DFT results

In2UMoO8 (Cmmm); r2SCAN+U; formation enthalpy -2.36 eV per atom